First-principles data

[r2SCAN+rVV10] otherwise clean silicon(001)-2×1, strained by −1.5% in-plane, reaction SiH2* → SiH* + H* (decomposition of an adsorbed fragment; the group's H moves to a surface Si atom that is bonded to its site) bridging neighbouring atoms of two dimers in one row (Si and Si), 2.29 nm² simulation cell (remark: this method missed its lab check on barriers; a spin crossing wasn't calculated; a state with two lone dangling bonds may have a lower, spin-polarized form): activation barrier = 1.05 eV
[r2SCAN+rVV10] (101)-oriented α-cristobalite SiO2 with 4.9 single surface silanol groups per square nanometer, etch step (*O)3Si(CH3) + HCl(g) → (*O)2SiCl(CH3) + *OH (HCl breaking the Si-O back bond), lateral cell size: 1.63 nm² (remark: this method missed its lab check on barriers): activation barrier (from the adsorbed state) = 1.77 eV, transition-state energy (relative to the separated reactants) = 1.30 eV, reverse barrier = 1.18 eV